First-principles data

cubic Pr₂NiTiO₆ [No. 225] (at 12 GPa) was studied in DFT-PBEsol, where its cell parameter a equals 7.510 Å, its ρ equals 7.594 g/cm3, its mean nearest-neighbor separation equals 2.029 Å, its shortest Ni–neighbor distance in the first coordination shell equals 1.871 Å, its maximum first-shell Ni–neighbour separation r_max equals 1.871 Å and its volume change equals -5.319 %.